Simulation summary

Calculations on PdPtGa₂ (P2₁) with r2SCAN yield a C11 of 253 GPa, a C12 of 126 GPa, a C13 of 123 GPa, a C22 of 249 GPa, a C23 of 124 GPa and a C33 of 252 GPa.
With r2SCAN, we obtain for BiCuPtS3 (P212121) an incompressibility of 72 GPa.
With r2SCAN, we obtain for Ba2Pd(AsO4)2 (C2/m) an energy above the hull (EAH) of 13 meV atom⁻¹, a cohesive energy per atom of 4.82 eV atom⁻¹ and a density of 4.79 g/cm^3.
With r2SCAN, we obtain for YMgPd₄Zn₂ (R3̄m) a ΔE_f of -0.68 eV atom⁻¹.